Simulation summary

compound & symmetry & functional & calculated lowest direct bandgap [eV] \\
\hline
Li2CuVS4 & P-42m, #111 & HSE & 2.33 \\